First-principles data

| crystal | space group | system | functional | result |
|---|---|---|---|---|
| HfTa2MoC4 | R3m | -1.5% uniaxial strain along [1-100] | PBEsol | N(E) within ~0.2 eV of EF 0.312 states/eV per atom; total energy per atom referenced to zero strain 3.894 meV per atom; σ_uniaxial (tensile > 0) -7.511 GPa |
| NaBiV4O12 | P-1 | P = 5 GPa | r2SCAN | mean atomic volume 11.7 Å³ per atom |
| InAlN2 | P3m1 | - | WC | mean atomic volume 13.1 Å³ per atom |
| Mg2SSe | P-4m2 | +0.8% uniaxial strain along [001] | PBE+D3(BJ) | total energy per atom referenced to zero strain 0.108 meV per atom; σ_uniaxial (tensile > 0) 0.203 GPa |